v2-sregTM run on MnPd5As [P4/mmm], -3% biaxial strain in the (001) plane, other dimensions held (remark: not the ground state) finished: magnetization M = 0.00 μB per atom
DFT (PBEsol) run on GaIn3N2Sb2 [Pm], +1.2% uniaxial strain along [001] finished: volume per atom = 20.9 Å³ per atom